Calculated properties

LDA+SOC gives CrCo3 (P63/mmc) a density of states within about 0.2 eV of the Fermi energy of 1.202 states/eV per atom and a highest spin moment of any atom of 0.001 μB.
HSE03 gives a monoclinic Mo6WNb3(010) slab (#11) (9.0 Å thin film) a density of states within about 0.2 eV of the Fermi energy of 0.642 states/eV per atom.
HSE gives a (100) film of Au8Pd2Y (thickness ≈ 7 Å, indices referred to the ordered cell, Li substituted for the outermost Au) (remark: doubtful) a density of states within about 0.2 eV of the Fermi energy of 0.327 states/eV per atom.
r²SCAN-L gives a sheet of triclinic BiTeSe4 (#2) (3 monolayers) a density of states within about 0.2 eV of the Fermi energy of 0.616 states/eV per atom.
BEEF-vdW predicts that Fe3As (P63/mmc) has a density of states within about 0.2 eV of the Fermi energy of 0.579 states/eV per atom, a spin polarization ratio near the Fermi energy of -12.51 % and a highest spin moment of any atom of 2.510 μB.
HSE gives W2Pt4Ni3 (C2/m) a density of states within about 0.2 eV of the Fermi energy of 0.348 states/eV per atom.
vdW-DF3-opt2 gives a hexagonal Ga2CuTi6(10-10) slab (#189) (12.6 Å thin film) a density of states within about 0.2 eV of the Fermi energy of 1.389 states/eV per atom.
LDA gives a tetragonal Pt2BaAs2(100) slab (#139) (8.9 Å thin film) (remark: doubtful) a density of states within about 0.2 eV of the Fermi energy of 0.322 states/eV per atom.
r²SCAN+rVV10 predicts that a tetragonal GaZnMg4(110) slab (#123) (4.6 Å thin film) has a density of states within about 0.2 eV of the Fermi energy of 0.453 states/eV per atom.
HISS predicts that a trigonal W2NiCoP4(11-20) slab (#164) (8.2 Å thin film) has a density of states within about 0.2 eV of the Fermi energy of 0.355 states/eV per atom.
HSE predicts that a (100) film of Ni5Rh4 (≈8-Å-thick layer, film plane {110} in the underlying cubic frame) has a density of states within about 0.2 eV of the Fermi energy of 0.348 states/eV per atom, a spin polarization ratio near the Fermi energy of -32.94 % and a highest spin moment of any atom of 1.255 μB.
r²SCAN+rVV10 gives cubic USi3 (#221) a density of states within about 0.2 eV of the Fermi energy of 0.681 states/eV per atom and a mean Fermi speed of 4.645 10⁵ m/s.
LDA gives the (110) surface of MgZrPdAg (F-43m) (13.9 Å film) a density of states within about 0.2 eV of the Fermi energy of 0.668 states/eV per atom.
r²SCAN+SOC gives a hexagonal MoZr2B6(10-10) slab (#191) (13.9 Å thin film) a density of states within about 0.2 eV of the Fermi energy of 0.366 states/eV per atom.
r²SCAN predicts that a tetragonal Al5NiFe4(110) slab (#123) (8.1 Å thin film) has a density of states within about 0.2 eV of the Fermi energy of 0.478 states/eV per atom, a spin polarization ratio near the Fermi energy of -34.83 % and a highest spin moment of any atom of 2.746 μB.
r²SCAN gives a hexagonal AlNiHf(10-10) slab (#189) (17.7 Å thin film) a density of states within about 0.2 eV of the Fermi energy of 0.464 states/eV per atom.
r²SCAN+rVV10 predicts that rhombohedral Sn2Ni3 (#166) has a density of states within about 0.2 eV of the Fermi energy of 0.560 states/eV per atom.
r²SCAN+SOC gives a tetragonal GaBa5(110) slab (#123) (5.8 Å thin film) a density of states within about 0.2 eV of the Fermi energy of 1.522 states/eV per atom.
GGA-PBEsol predicts that the (101) surface of Sc4ZrNi5 (P4/mmm) (6.1 Å film) has a density of states within about 0.2 eV of the Fermi energy of 0.829 states/eV per atom.
HSE gives tetragonal GaCu2LaGe (#129) a density of states within about 0.2 eV of the Fermi energy of 0.332 states/eV per atom.
HSE predicts that the (110) surface of Ti4FePd3 (P4/mmm) (6.0 Å film) has a density of states within about 0.2 eV of the Fermi energy of 0.458 states/eV per atom.
r²SCAN gives tetragonal Zn2RuSc2 (#139) (remark: doubtful) a density of states within about 0.2 eV of the Fermi energy of 0.279 states/eV per atom.
r²SCAN+rVV10 predicts that tetragonal CoFeLaB2 (#119) has a density of states within about 0.2 eV of the Fermi energy of 0.377 states/eV per atom.
mBEEF gives a cubic Te(001) slab (#221) (13.0 Å thin film) a density of states within about 0.2 eV of the Fermi energy of 0.524 states/eV per atom.